At the LDA level, Ta2Ag3W3 in R-3m, no. 166 (remark: doubtful: it includes the strain energy of another functional's geometry) shows a formation energy referenced to the Im-3m phases of Ta5W3 and Ag5W3 of 131.8 meV per atom.